Formula, Symmetry, Theory, Surface energy per unit area [J/m2]
BaAu₂As₄(013) surface, Fddd, r2SCAN, 0.50